Calculated properties

According to ωB97M-V/SMD//B3LYP-D4 with 12 explicit outer waters, the aqueous half-reaction [Cu(NH3)(H2O)4]²⁺ + e⁻ ⇌ [Cu(NH3)(H2O)2]⁺ + 2 H2O (remark: the method's mean absolute error on like measurements is 0.19 V) has a standard electrode potential vs SHE of 0.14 V.
According to RPBE-D3//r2SCAN+rVV10, tBuNH2 adsorbed on amorphous SiO2 with 4.1 OH per nm² (coverage 0.69 per nm², intact) (remark: the same calculation in r2SCAN+rVV10 missed its lab check; one small patch, and a learned potential made the glass; the surface is metastable, as it has a lower form; at best metastable, as a reacted form is lower in r2SCAN+rVV10) has an adsorption energy, negative when adsorption is favourable of -1.22 eV.
At the LAK on r2SCAN geometries level, a Zn atom (with a share of the trapped electrons; neighbours O at 1.95, 2.10 and 2.28 Å; nearest metal In at 2.68 Å; 2.45 Å from the defect) at interstitial H (charge -1; as a hydroxyl; nearest metals Zn at 2.4 Å, Zn at 2.4 Å, In at 2.7 Å, In at 2.7 Å and Ga at 2.7 Å) in amorphous In-Ga-Zn-O (In:Ga:Zn = 5:1:3) (remark: such values missed their lab check; a learned potential made the glass; it may ionize in a larger cell; metals trap two of the electrons, and in HSE06 such forms are almost never as stable as charge +1) shows a ⁶⁷Zn quadrupolar coupling constant C_Q of -23.4 MHz and an electric field gradient asymmetry parameter of 0.52.
According to r2SCAN+rVV10, the reaction Si-O + H2O → Si-OH + H-O of one molecule with one Si-O bond in Si₄O₅N₂ (amorphous) (r(Si–O) = 1.67 Å, θ(Si–O–Si) = 91°, one bond selected for low E_product, attacked Si CN = 3 (O) + 1 (N), leaving O CN = 2 (Si)) (remark: this method missed its lab check on reaction energies; a learned potential made the glass) has an energy of the product minus that of the free molecule plus the empty glass of -1.21 eV.